Simulation summary

- [Co(NH₂OH)₂(H₂O)₄]²⁺(aq) + NH₂OH(aq) ⇌ [Co(NH₂OH)₃(H₂O)₃]²⁺(aq) + H₂O, ligand, in any protonation state: hydroxylamine: LC-ωPBE-D3(BJ)/SMD//B3LYP-D4 with no outer waters (remark: the same calculation in ωB97M-V/SMD missed its lab check; the method's mean absolute error on like measurements is 10.4 log units) log10 of the binding constant at 25 °C 2.5
- surface reaction H₂O₂_ads → OOH_ads + H_ads on Rh(111) with 11.9 × 10¹⁴ cm⁻² of preadsorbed O, 1.01 nm² cell: harmonic transition-state theory on RPBE//rev-vdW-DF2 log10 of the forward rate constant in s⁻¹ (200 °C) 1.4, log10 of the forward rate constant in s⁻¹ (300 °C) 3.3, log10 of the forward rate constant in s⁻¹ (400 °C) 4.7, log10 of the reaction probability per collision from the gas (300 °C, if the layer doesn't block it) -12.8